{"compound": "Cs2SnF6", "space_group": "Fm-3m", "method": "DFT (r2SCAN)", "average volume per atom [A^3/atom]": 21.4}
{"compound": "β-Ga2Se3", "method": "PBE0@PBE", "theoretical lowest direct bandgap [eV]": 2.498, "experimental value": "band gap = 1.98 eV (β, 300 K, electrical)"}
{"compound": "ordered Zr0.5Ti0.5N", "space_group": "No. 166", "system": "ε_biax = +3% in the (0001) plane", "method": "DFT (PBEsol)", "(0001) out-of-plane strain [%]": -2.398}
{"compound": "La2O2Te", "space_group": "I4/mmm", "system": "on the lattice of Gd2O2Te", "method": "hybrid DFT (HSE06)", "theoretical lowest direct bandgap [eV]": 2.997}
{"compound": "Nb2O5", "space_group": "No. 55", "system": "ε_biax = +0.75% in the (010) plane", "method": "DFT (PBE)", "lattice parameter a [Å]": 5.769, "lattice parameter b [Å]": 12.05, "cell parameter along the c axis [Å]": 3.611, "volumetric mass density [g/cm^3]": 3.516, "mean nearest-neighbour distance [Å]": 1.856, "minimum first-shell distance around Nb [Å]": 1.800, "experimental value": "unstrained Nb2O5 (phase not stated): density = 4.55 g/cm³"}
{"compound": "Cu2CdSnO4", "space_group": "P-3m1", "system": "+1.2% biaxial strain in the (0001) plane", "method": "DFT (PBEsol)", "remark": "doubtful", "density of states within about 0.2 eV of the Fermi energy [states/eV per atom]": 0.431}
{"compound": "MnS4Ti", "space_group": "No. 14", "method": "WC", "density of states within about 0.4 eV of the Fermi energy [states/eV per atom]": 0.733, "spin polarization around the Fermi energy [%]": -20.39, "max. atomic spin moment ms [Bohr magnetons]": 1.737}
{"compound": "rocksalt NZr", "space_group": "No. 225", "method": "DFT (PBEsol)", "remark": "without LO-TO splitting", "highest-frequency Γ mode without LO–TO splitting [cm-1]": 504}